{"formula": "a-SiOₓ with x = 1.5 and one extra Rh atom", "case": "total cell charge 0, mean over cells of the lowest-energy site", "xc": "r2SCAN+rVV10 on r2SCAN geometries", "remark": "not checked against measurements; the glass is a bond-switching model; the glass settled further in some cells", "E_sol vs. bulk Rh [eV]": 1.38, "E_sol vs. isolated Rh atom [eV]": -4.41}
{"formula": "anatase titanium dioxide", "sg": "I4_1/amd, no. 141", "case": "point defect Ni_Ti, charge -2, spin 1, about D2d symmetry, nucleus: Ni with 6 O at 2.01 to 2.09 Å, part of the defect and with the most spin", "xc": "HSE06", "remark": "transition-metal guests' couplings missed their lab check; much of the isotropic part may be the PAW potential's error; the orbital term is left out, and may be large", "Fermi contact term for ⁶¹Ni [MHz]": 70.3}